When the band of the bend of OH bonded to Si (the higher in wavenumber of 2 such; one mode per cell) at the reacting site before the step O-H* + O-Ru(EtCp)* → (O)2Ru* + EtCpH (earlier: Ru(EtCp)(dmpd) binds at O-H and loses dmpd as Hdmpd; dmpd = 2,4-dimethylpentadienyl) on a-SiO2 terminated by OH at an areal density of 4.1 nm⁻² (1.5 nm² per periodic cell) is calculated with rev-vdW-DF2 (remark: such values missed their lab check in r2SCAN+rVV10; one small patch, and a learned potential made the glass), the band position (harmonic approximation) is 1149 1/cm.